First-principles data

| crystal | symmetry | system | method | result |
|---|---|---|---|---|
| Mg2Al2Te2Se3 | P-3m1 | - | hybrid DFT (HSE06) | theoretical E_gap 2.58 eV |
| PbDy2Te4 | P2/m | - | r2SCAN+rVV10 | volume per atom 35.1 Å3/atom |
| orthorhombic ThWB4(110) surface | Cmmm | - | r2SCAN+rVV10 | work function 3.99 eV |
| orthorhombic ZrSnTe4 | Cmc21 | - | a learned potential, on slabs that it relaxed and DFT didn't | area-weighted surface energy of the Wulff shape (MLIP-relaxed slabs, no DFT relaxation) 0.34 J/m2; area fraction of the dominant facet family in the Wulff shape (MLIP-relaxed slabs, no DFT relaxation) 39 %; flatness of the Wulff polyhedron based on surface slabs relaxed only with a machine-learned force field 2.14; Wulff shape elongation (MLIP-relaxed slabs, no DFT relaxation) 1.71; Wulff particle sphericity Ψ (surface slabs relaxed by a machine-learning force field, not DFT) 0.78 |
| D022 titanium trialuminide | I4/mmm | gold interstitial defect | DFT (r2SCAN) | ΔV on adding one Au atom 26.4 Å³; change in total magnetic moment of the cell on adding one Au atom 0.00 μ_B |
| UZr2N3 | Pnma | face: (2 0 3) | DFT (r2SCAN) | area-averaged γ of the equilibrium crystal shape (ECS) 1.506 J/m2; percentage area of the main crystallographic form in the equilibrium habit 36 %; ECS flatness 1.03; elongation of the crystal's equilibrium form 1.08; Wulff crystal sphericity 0.84; nanoparticle formation energy (size 5 nm) -1.625 eV atom⁻¹ |
| Ca2CrWO6 | P21/c | - | r2SCAN+U | E_f -2.79 eV atom⁻¹ |
| orthorhombic Ca2CdP2(130) surface | Cmc21 | - | r2SCAN+rVV10 | E_vac − E_VBM 3.68 eV |
| orthorhombic Y2Zn5Si(010) surface | Cmcm | - | r2SCAN+rVV10 | surface energy γ 1.52 J/m2 |
| orthorhombic Rh6CuGa5 | Cmmm | - | DFT (r2SCAN) | magnetic moment per atom 0.00 μ_B/atom |
| MnAl2Si | P42/mnm | (111) surface | RPBE | DFT-RPBE adsorption energy E_ads of C 1.67 eV |
| tetragonal La2InO2(107) surface | I4/mmm | - | DFT (r2SCAN) | surface energy γ 0.85 J/m2 |